First-principles data

Formula & Symmetry & Method & Remark & Energy of mixing from CdIn4Sb4Se and HgIn4Sb4Se in the R3m structure [meV/atom] \\
\hline
CdHgIn8Sb8Se2 & Cm & PET-OMat-S (machine-learned potential) & doubtful & -1.156 \\